According to optB88-vdW, neutral antisite strontium on the platinum sublattice (4-fold site) in PdPt3Si4Sr2 (space group P-4m2, no. 115) (30-site supercell) has a density of states N(E) averaged over approximately E_F ± 0.4 eV of 0.439 states/eV per atom.

According to GW (G0W0@r2SCAN), In2GaTeSe2 (space group Cm) has a theoretical band gap of 1.47 eV.